Computed values

amorphous In-Zn-O with In:Zn = 1:5, O atom (bonded to 4 Zn; 3.41 Å from the defect) at an O vacancy holding one H (charge +1; as H on metal; the missing O was bonded to 2 In and 2 Zn; nearest metals Zn at 2.0 Å, Zn at 2.0 Å, In at 2.2 Å, In at 2.9 Å and Zn at 3.2 Å) by DFT (r2SCAN) (remark: such values missed their lab check; a learned potential made the glass) => nuclear quadrupole coupling constant C_Q of ¹⁷O -2.78 MHz, EFG tensor asymmetry 0.22
a free-standing (101) film of 6 cation layers cut from tetragonal (P42/nmc) Hf0.5Zr0.5O2, indexed on a 3.6 × 3.6 × 5.2 Å cell, Hf and Zr in alternate planes, 1×2 cell, bare, doped with 2 La for Hf and 1 O vacancy per 90 Å² cell, dopants in the second cation layer at the face with the lower vacuum level before doping by r2SCAN+rVV10 (remark: not checked against measurements; the k-mesh can miss a band edge) => IE at the face with the higher vacuum level in the undoped film 7.29 eV, ionisation energy at the face with the lower vacuum level before doping 6.41 eV, electron affinity at the face with the higher pre-doping vacuum level 3.28 eV, χ at the face whose vacuum level was lower before doping 2.40 eV, calculated energy band gap (counting any surface states) 4.01 eV
SiBrCl3* → SiBrCl2* + Cl* on Si-terminated ZrSi2(021) (c < a < b) by harmonic transition-state theory on RPBE//rev-vdW-DF2 (remark: DFT didn't follow the whole path) => 300 °C reverse rate constant per site at unit coverages, log10(k/s⁻¹) -2.8, common logarithm of the reaction probability per molecule striking the surface from the gas at 300 °C -12.2
α-cristobalite SiO2(101) with a single-silanol density of 4.9 nm⁻², reaction B-O-H* + InMe3 → B-O-InMe2* + CH4 (next cycle's ligand exchange; following O-H* + BCl3 → O-BCl2* + HCl and then O-BCl2* + H2O → O-BCl(OH)* + HCl and then O-BCl(OH)* + H2O → O-B(OH)2* + HCl; the grafted B is bonded to one O of the surface), in-plane supercell area of 1.63 nm² by RPBE//r2SCAN+rVV10 (remark: not checked against measurements) => adsorption energy prior to reaction (negative values indicate binding) 0.07 eV, net energy change from isolated reactants to isolated products at the most favorable site examined -1.13 eV
monoclinic hafnium dioxide (space group P2_1/c), nitrogen at the oxygen position adjacent to a lithium interstitial defect, charge -1, spin 1/2, on the O site with 4 Hf at a mean 2.20 Å, about C1 symmetry, nucleus: Hf with 7 O at 2.05 to 2.24 Å, 3.41 Å from the atom with the most spin by r2SCAN on HSE06 geometries (remark: hardly checked against measurements for such a metal; this charge is never the stable one; the orbital term is left out, and may be large; the isotropic part lacks core polarization) => ¹⁷⁷Hf Fermi contact hyperfine interaction 20.3 MHz, axial part (A∥ − A_iso)/2 of the ¹⁷⁷Hf hyperfine tensor -1.00 MHz
surface-hydroxylated (0001) α-Al2O3 (areal density of bridging OH = 15.3 nm⁻²), C atom (in a molecule with no bond to the surface; bonded to 2 H, C and Si) of intact adsorbed (3-aminopropyl)triethoxysilane, adsorbed at an areal density of 0.73/nm² by r2SCAN ΔSCF on r2SCAN+rVV10 geometries (remark: its lab check passed, but had no case like this) => binding energy E_b of the carbon 1s level with respect to the vacuum level of the surface without adsorbates (calibrated to one measured line) 288.99 eV
OH-terminated β-Ga2O3(010) with 5.8 terminal OH/nm² plus 5.8 bridging OH/nm², reaction OH* + AcOH → OAc* + H2O (surface group's replacement), A = 1.37 nm² per surface cell by HSE06-D3(BJ)//r2SCAN+rVV10 (remark: not checked against measurements) => adsorption energy prior to reaction, negative for binding -1.23 eV, ΔE_rxn from the separated reactants to the separated products -0.59 eV, energy change from separated reactants to products still adsorbed on the surface -1.24 eV, desorption energy of the volatile product 0.64 eV
gaseous Pd(OH)(hfac)⁺, doublet, cation of: (hexafluoroacetylacetonato)(hydroxo)palladium by r2SCAN-D4//ωB97X-D3(BJ) => electronic energy difference E(quartet) − E(doublet) 1.07 eV